Simulation summary

[AM05] β′-TiCu₄: electronic density of states near the Fermi level (within about 0.2 eV) = 0.517 states/eV per atom
[HSEsol+SOC] NbRh₂Zn (Fm-3m): electronic density of states near the Fermi level (within about 0.2 eV) = 0.550 states/eV per atom, mean magnitude of the group velocity on the Fermi surface = 3.635 10⁵ m/s
[r2SCAN-L] full-Heusler VRu₂Si (remark: not the ground state): electronic density of states near the Fermi level (within about 0.2 eV) = 0.621 states/eV per atom, mean magnitude of the group velocity on the Fermi surface = 1.898 10⁵ m/s, spin polarisation of the electronic states near the Fermi level = 97.22 %, maximum spin magnetic moment on a single atom = 0.978 μ_B
[DFT-HSE06] NaGa4 (I4/mmm): electronic density of states near the Fermi level (within about 0.2 eV) = 0.191 states/eV per atom
[DFT-PBEsol] Mg₄LaAg (P4/mmm), in the Mg₄ScAg lattice: electronic density of states near the Fermi level (within about 0.2 eV) = 0.549 states/eV per atom
[HISS] Pt (Fm-3m), +1% uniaxial strain along [001]: electronic density of states near the Fermi level (within about 0.2 eV) = 1.309 states/eV per atom, mean magnitude of the group velocity on the Fermi surface = 5.288 10⁵ m/s, strain energy per atom = -0.620 meV atom⁻¹, uniaxial tensile stress (negative in compression) = -0.277 GPa
[WC] TiAl2 (Cmmm): electronic density of states near the Fermi level (within about 0.2 eV) = 0.445 states/eV per atom
[r2SCAN+D3(BJ)] La3CSn (Pm-3m): electronic density of states near the Fermi level (within about 0.2 eV) = 0.480 states/eV per atom
[optB88-vdW] Ta₃Ru (Cmcm): electronic density of states near the Fermi level (within about 0.2 eV) = 0.518 states/eV per atom
[DFT-PBEsol] TiPS (P4/nmm), in the ZrPS lattice: electronic density of states near the Fermi level (within about 0.2 eV) = 0.527 states/eV per atom, direction-averaged Drude plasma frequency = 3.860 eV, ωp (basal plane) = 4.581 eV, c-axis Drude plasma frequency = 1.650 eV, ρ × λ (directional average) = 15.32 10⁻¹⁶ Ω m², ρλ figure of merit for basal-plane transport = 11.29 10⁻¹⁶ Ω m²
[r2SCAN+SOC] NbO (R-3m): electronic density of states near the Fermi level (within about 0.2 eV) = 0.436 states/eV per atom, mean magnitude of the group velocity on the Fermi surface = 7.603 10⁵ m/s
[LAK] LaMg (Imma), in the LaIn lattice: electronic density of states near the Fermi level (within about 0.2 eV) = 0.986 states/eV per atom, mean magnitude of the group velocity on the Fermi surface = 3.060 10⁵ m/s
[SCAN] ordered BaGa₀.₅Al₀.₅ (R3m) (remark: doubtful): electronic density of states near the Fermi level (within about 0.2 eV) = 0.490 states/eV per atom, mean magnitude of the group velocity on the Fermi surface = 2.587 10⁵ m/s
[DFT-PBEsol] Ti₂Co₃ (I4/mmm), in the Fe₂Co₃ lattice: electronic density of states near the Fermi level (within about 0.2 eV) = 0.865 states/eV per atom, spin polarisation of the electronic states near the Fermi level = -24.42 %, maximum spin magnetic moment on a single atom = 0.562 μ_B
[OFR2] RhSn₂ (Fm-3m): electronic density of states near the Fermi level (within about 0.2 eV) = 0.385 states/eV per atom, mean magnitude of the group velocity on the Fermi surface = 8.410 10⁵ m/s
[DFT (LDA)] WAl (P4/nmm): electronic density of states near the Fermi level (within about 0.2 eV) = 0.476 states/eV per atom, mean magnitude of the group velocity on the Fermi surface = 4.587 10⁵ m/s